Calculated properties

Formula & Symmetry & Method & Mean Bader basin volume (K) [Å³] & Mean Bader basin volume (Sr) [Å³] & Mean Bader basin volume (In) [Å³] & Mean Bader basin volume (Br) [Å³] \\
\hline
KSrInBr6 & P-31c & r2SCAN+rVV10 & 22.2 & 19.8 & 15.2 & 42.7 \\